crystal; space group; method; result
Hf3Zr3TiN8; R-3m; r²SCAN; "hyperbolic bandwidth 0.00 eV; absorptive part ε2 of the interband dielectric function averaged from 800 to 2500 nm 11"
ScCu2Zn4; I4/mmm; r²SCAN; "average Bader volume per Sc atom 11.6 Å^3; average Bader volume per Cu atom 13.5 Å^3; average Bader volume per Zn atom 15.2 Å^3"
Hf6AuAs2; P-62m; r²SCAN; "interband part of Im ε(ω) at a photon energy of 3 eV 15; interband part of Im ε(ω) at a photon energy of 5 eV 11"
C₁₄H₁₃Ag₂NO₅P₂; P1̄; r2SCAN+rVV10; effective mass of electrons 2.80 m₀
Ir₄MgSr₂Sb₃; P4̄m2; r²SCAN; "average Bader charge of Sr 1.41 e; average Bader charge of Mg 1.56 e; average Bader charge of Ir -1.28 e; average Bader charge of Sb 0.24 e"
C₁₂H₈F₂N₂; P2₁/c; r2SCAN+rVV10; "electron effective mass for density of states calculations 7.6 m₀; effective density of states for electrons at T = 300 K 5.3e+20 cm⁻³; energy separation to the next conduction band 0.00 eV; hole eff. mass 5.6 m₀; density-of-states mass md* for holes 12 m₀; 300 K effective density of valence-band states NV 1e+21 cm⁻³"
barium gadolinium tantalate; C2/m; r²SCAN; Gd local moment 6.84 Bohr magnetons
Rh₄CaNaGe₄; P4/mmm; r²SCAN; "ε′(633 nm) 1.7; ε″(633 nm) 20"
CuNb₄Si; P4/mcc; r²SCAN; DOS at the Fermi level 0.85 per eV per atom
Y₃La₄SrTe₈; R3̄m; r2SCAN+rVV10; computed Eg (with SOC) 0.00 eV
TaK₃Cl₂F₆; P3̄m1; HSE06; "computed minimum direct energy gap 5.32 eV; computed Eg (with SOC) 5.18 eV; computed smallest direct gap including spin–orbit coupling (SOC) 5.18 eV"
Au₄PdCa₅; P4/mmm; r²SCAN; "average Bader charge of Ca 1.38 e; average Bader charge of Pd -1.37 e; average Bader charge of Au -1.38 e"
NbTiO₄; P2₁/c; r2SCAN+U shifted to the HSE06 gap; "computed onset energy in excess of the band gap Eg 0.34 eV; direct absorption onset at α = 10 μm⁻¹ 2.13 eV; direct optical absorption coefficient α at λ = 589 nm 8.4 per μm; maximum theoretical PV efficiency for a 0.5-micrometer-thick absorber (direct absorption only) 20.7 %"
Sn₂SrBa₂As₄; C2/m; HSE06; computed energy gap 0.0 eV
Pt₃Pd₃B₂; Cmcm; r²SCAN; "reflectivity at 450 nm 50 %; reflectivity at 550 nm 52 %; reflectivity at 633 nm 56 %; reflectivity at 650 nm 57 %"
Cu₂Zr; Cmcm; r²SCAN; "plasma frequency 2.37 eV; root-mean-square Fermi velocity 3.42 ×10⁵ m/s; interconnect figure of merit ρλ 32.8 ×10⁻¹⁶ Ω m²; lowest plasma frequency ωp 1.52 eV; largest intraband plasma frequency 3.04 eV; ρλ product along the best axis 20.5 ×10⁻¹⁶ Ω m²"
Y3AgIn2; P4/mmm; r²SCAN; "plasma frequency 3.31 eV; root-mean-square Fermi velocity 4.37 ×10⁵ m/s; interconnect figure of merit ρλ 21.0 ×10⁻¹⁶ Ω m²; lowest plasma frequency ωp 3.15 eV; largest intraband plasma frequency 3.39 eV; ρλ product along the best axis 20.7 ×10⁻¹⁶ Ω m²"
Sn₃Rh₂Ti₃; P6̄2m; r²SCAN; "main component Vzz of the EFG tensor at Sn -13.6 ×10²¹ V/m²; ηQ(Sn) 0.30"
NbHf₂C₃; P3̄m1; r²SCAN; "average Bader charge of Hf 2.05 e; average Bader charge of Nb 1.88 e; average Bader charge of C -1.99 e"
Ru₃FeSc₂; R3̄m; r²SCAN; formation energy -0.4 eV atom⁻¹
AmK₄O₄; C2/m; r²SCAN; effective mass of electrons 1.50 m₀
RaMnS₂O₈; C2/m; r2SCAN+U; magnitude of the Mn spin magnetic moment with spin-orbit coupling 4.25 Bohr magnetons
BiCa; C2/m; r2SCAN+rVV10; "σ_abs/V for a small spherical nanoparticle in water at λ = 400–700 nm 11 μm²/μm³; σ_abs/V for a small spherical nanoparticle in water at λ = 700–1350 nm 3.9 μm²/μm³"
Pt3Ge4; C2/m; r²SCAN; "elastic constant C44 69.4 GPa; elastic constant C55 57.3 GPa; elastic constant C66 37.5 GPa; elastic constant C15 -1.2 GPa; elastic constant C25 -17.1 GPa; elastic constant C35 7.5 GPa"